Computed values

| Formula | Symmetry | Case | Functional | Remark | Result |
|---|---|---|---|---|---|
| α-Al2O3 | R-3c | yttrium–silicon complex (Y_Al–Si_Al), charge 0, spin 1/2, about C3 symmetry, nucleus: Y with 6 O at 2.14 to 2.17 Å, part of the defect, 2.78 Å from the atom with the most spin | HSE06 | this charge is never the stable one | net spin within the atom's Voronoi cell 0.059 electrons; site-projected net spin of s character (PAW sphere) 0.001 electrons; atomic p spin population ρp (PAW sphere) 0.006 electrons; d-projected spin magnetization within the atom's PAW sphere 0.057 electrons; f-orbital spin population in the atom's PAW sphere 0.010 electrons |
| monoclinic HfO2 | P2_1/c | vacancy–sulfur complex (V_O–S_O), charge -1, spin 1/2, on the O site with 3 Hf at a mean 2.08 Å and the O site with 3 Hf at a mean 2.08 Å, about C1 symmetry, nucleus: Hf with 6 O at 2.03 to 2.30 Å and 1 S at 3.32 Å, 3.87 Å from the atom with the most spin | r2SCAN on HSE06 geometries | this charge is never the stable one | net spin within the atom's Voronoi cell -0.021 electrons |
| GaP | - | hydrogen–nitrogen complex (H_i–N_P), charge 0, spin 1/2, about C3v symmetry, nucleus: Ga with 4 P at 2.35 to 2.36 Å, 3.7 Å from the atom with the most spin, mean of 3 alike | HSE06 | - | net spin within the atom's Voronoi cell 0.024 electrons; site-projected net spin of s character (PAW sphere) 0.007 electrons; atomic p spin population ρp (PAW sphere) 0.009 electrons; d-projected spin magnetization within the atom's PAW sphere 0.005 electrons |
| hafnon (HfSiO4) | - | titanium–aluminum complex (Ti_Hf–Al_Si), charge +1, spin 1, about C1 symmetry, nucleus: Ti with 8 O at 1.94 to 2.35 Å, part of the defect, 4.49 Å from the atom with the most spin | DD-PBE0 on HSE06 geometries | - | net spin within the atom's Voronoi cell -0.036 electrons |
| 4H-SiC | P63mc | As on Si's site next to vanadium (V, which isn't a vacancy) on Si's site, 4H polytype, charge 0, spin 1, on the hexagonal site of Si and the quasi-cubic site of Si, about Cs symmetry, nucleus: C with 2 Si at 1.86 Å, 1 As at 1.89 Å and 1 V at 2.07 Å, 2.07 Å from the atom with the most spin | r2SCAN on HSE06 geometries | - | net spin within the atom's Voronoi cell 0.012 electrons |
| bixbyite In2O3 | - | silver replacing indium (Ag_In), charge -1, spin 1/2, on the In site with 6 O at a mean 2.19 Å, about C2 symmetry, nucleus: In with 6 O at 2.14 to 2.24 Å, 3.77 Å from the atom with the most spin, mean of 2 alike | HSE06 | - | net spin within the atom's Voronoi cell 0.000 electrons; site-projected net spin of s character (PAW sphere) -0.001 electrons; d-projected spin magnetization within the atom's PAW sphere 0.001 electrons |
| HfZrO4 | Pc | Al on Zr's site next to F on O's site, polar orthorhombic phase, Hf and Zr in alternate (001) planes, charge +1, spin 1/2, on the O site with 2 Hf and 1 Zr at a mean 2.11 Å, about C1 symmetry, nucleus: F with 2 Hf at 2.11 to 2.26 Å and 1 Al at 2.29 Å, part of the defect, 2.92 Å from the atom with the most spin | HSE06 | a lower, rearranged state exists | net spin within the atom's Voronoi cell -0.002 electrons |
| Ge | - | sulfur–indium complex (S_Ge–In_Ge), at the measured lattice, charge 0, spin 1/2, about C3v symmetry, nucleus: Ge with 4 Ge at 2.45 to 2.46 Å, 9.8 Å from the atom with the most spin, mean of 3 alike | HSE06 | the cell is far too small for this state; sensitive to the k-mesh | net spin within the atom's Voronoi cell 0.003 electrons; site-projected net spin of s character (PAW sphere) 0.002 electrons |